Ta₃Cu₅ (#123), +1.6% biaxial strain in the (001) plane by r2SCAN → length of lattice vector a 2.812 Å, c-axis length 14.28 Å, crystal density 12.66 g/cm³, average nearest-neighbor distance 2.610 Å, minimum first-shell distance around Ta 2.735 Å, maximum distance from Ta to its first-shell neighbors 2.812 Å
NaCdPS₄ (#82) by HSE06 → length of lattice vector a 6.410 Å, c-axis length 9.196 Å, crystal density 2.590 g/cm³, average nearest-neighbor distance 2.214 Å
ordered Zr₀.₅Ti₁.₅B (#2), -1.5% biaxial strain in the (100) plane by r2SCAN → length of lattice vector a 5.542 Å, b lattice parameter 5.444 Å, c-axis length 6.132 Å, crystal density 5.199 g/cm³, average nearest-neighbor distance 2.178 Å, minimum first-shell distance around Zr 2.455 Å
Gd₃S₂F₄ (#139), -1.5% uniaxial strain along [001] by PBEsol → length of lattice vector a 3.885 Å, c-axis length 19.05 Å, crystal density 7.065 g/cm³, average nearest-neighbor distance 2.495 Å, minimum first-shell distance around Gd 2.335 Å, maximum distance from Gd to its first-shell neighbors 2.808 Å